When the indium–zinc complex (In_Si–Zn_Si) in Si (elemental silicon) (charge 0, spin 1/2, about Cs symmetry, nucleus: Si with 1 Zn at 2.32 Å and 3 Si at 2.33 to 2.36 Å, 4.07 Å from the atom with the most spin) is calculated with HSE06 (remark: the cell is far too small for this state), the Voronoi spin population of the atom is 0.001 electrons, the integrated s spin density inside the atomic PAW sphere is -0.001 electrons and the d-orbital spin population in the atom's PAW sphere is 0.001 electrons.